crystal & symmetry & case & theory & remark & result & expt. \\
\hline
Ag1 Au1 F6 & P312, no. 149 & neutral fluorine vacancy (V$_{F}$), 24-atom supercell, referenced to the pure elements & SevenNet-l3i5 (machine-learned potential) & - & formation energy 1.24 eV & - \\
Ge1 Ni2 Sr1 & P6$_{3}$/mmc, no. 194 & silver-for-nickel substitution (Ag$_{Ni}$), 1/16 substitution & r2SCAN meta-GGA & - & lattice constant a 4.120 Å; lattice constant c 10.51 Å; mean distance from the doped site to its 6 nearest neighbours 2.604 Å; change in volume per atom 1.530 % & - \\
Al2 In5 Sb7 & Imm2, no. 44 & tin-for-antimony substitution (Sn$_{Sb}$) (site 3 of 4), 1/14 substitution & r2SCAN meta-GGA & - & substitution energy 0.95 eV & - \\
La1 Li2 Na1 P2 & P-3m1, no. 164 & - & r2SCAN+SOC & - & calculated band gap 1.04 eV & - \\
Rh2Ge & Pnma & (100) surface, 5.4 Å film & HISS & - & calculated band gap 0.00 eV & - \\
Au1 La2 Pt1 Zn4 & Amm2, no. 38 & nickel-for-platinum substitution (Ni$_{Pt}$), 1/4 substitution & HSE06 hybrid DFT & - & substitution energy 1.70 eV & - \\
cinnabar-type CdTe & - & nickel-for-cadmium substitution (Ni$_{Cd}$), 1/12 substitution & HSE06 hybrid DFT & - & calculated widest gap near the Fermi level 0.960 eV; calculated gap between filled and empty levels 0.960 eV; net spin moment of the cell 2 μB; largest spin moment on one atom 1.468 μB & undoped CdTe (phase not stated): band gap = 1.5 eV (rounded value) \\
scheelite-type ScVO$_{4}$(001) slab & I4$_{1}$/a, no. 88 & 5.3 Å thick film & r2SCAN+D3(BJ)-ATM & - & electron affinity 4.84 eV & - \\
YMnPt6 & P4/mmm & Ag substituting for Pt (next to 4 Mn and 8 Pt), 1 in 24 & PBEsol+DMFT & - & largest lasting moment of a d shell in the paramagnet 4.081 μB; largest instantaneous moment of a d shell 4.168 μB & - \\
high-pressure clinoenstatite (MgSiO$_{3}$) & C2/c, no. 15 & iron-for-silicon substitution (Fe$_{Si}$), 8.33% Fe substitution & HSE06 hybrid DFT & - & lattice constant a 9.459 Å; lattice constant b 8.845 Å; lattice constant c 5.041 Å; mean distance from the doped site to its 4 nearest neighbours 1.781 Å; change in volume per atom 0.931 % & - \\
ZrTe & - & (110) film, about 10 Å thick & HISS & doubtful: this k-mesh is coarse for a metal & work function 3.73 eV & - \\
B1 Nb1 O4(110) slab & F-43m, no. 216 & 5.4 Å thick film & HSE06 hybrid DFT & - & electron affinity 4.59 eV & - \\